Calculated properties

rhombohedral vanadium(III) oxide, under biaxial strain of -1% in the (11-20) plane by r²SCAN => net moment 0.8 μB per atom
ScInCO (space group P63mc) by GGA-PBEsol => volume 14 Å³ per atom
HgZn2Te3 (space group P3m1), shear strain of +1.2% between the [1-100] and [11-20] directions by DD-PBE0 => theoretical band gap 0.7 eV
SrMgGa3 (space group I-4m2) by HSE => lowest optical phonon at the zone centre (negative if imaginary) 90.12 cm⁻¹
Ba2AuO4 (space group I4/mmm) by SevenNet-l3i5 (machine-learned potential) => energy of formation -1.6 eV per atom
AuCu6Zn (space group P4/mmm) by GGA-PBEsol => energy of formation 0.0 eV per atom
Zn2GeSiN4 (space group I-4), under biaxial strain of -3% in the (001) plane by HSE => theoretical band gap 4.3 eV
Mn2CoSn (space group F-43m), under biaxial strain of +1% in the (111) plane by SCAN (remark: doubtful: the run may have ended in a false, metastable or unconverged electronic or spin state) => spin polarisation near the Fermi level 47.13 %, largest spin moment on one atom 3.827 μB
AcZn2VN4 (space group I-42m), -2% uniaxial strain parallel to [001] by HSE => theoretical band gap 2.4 eV
Ti2MnFeRu4 (space group I4/mmm) by GGA-PBEsol => density of states within about 0.2 eV of the Fermi level 0.719 states/eV per atom, spin polarisation near the Fermi level 19.29 %, shear modulus (Hill average) 115.7 GPa, Young's modulus (Hill average) 298.3 GPa, elastic constant C11 362.2 GPa, elastic constant C12 167.3 GPa
AsSbSeTe2 (space group C2/m) by r2SCAN+D3(BJ) => mean electron mass 0.10 electron masses
Zr4N (space group Pm-3m) by PET-OMAD-S (machine-learned potential) => energy of formation -0.8 eV per atom
CsIBr2 (cesium dibromoiodide) (space group R-3m) by MS1 => volume 44 Å³ per atom
Hf3STe5 (space group P3m1) by HSE => theoretical band gap 0.0 eV
RhAl3S6 (space group R-3), +1.6% uniaxial strain along [0001], other dimensions held by r2SCAN+SOC => theoretical smallest direct gap 1.324 eV
ScInN2 (space group Amm2) by GGA-PBEsol (remark: doubtful) => static permittivity 52